Computed values

PH3 adsorbed on the Cu (111) facet / detailed balance with unit sticking on optB88-vdW//rev-vdW-DF2 (remark: the same calculation in rev-vdW-DF2 missed its lab check on binding energies) / log10(k_des/s⁻¹) at 200 °C: 7.5 / log10(k_des/s⁻¹) at 300 °C: 8.7 / log10(k_des/s⁻¹) at 400 °C: 9.5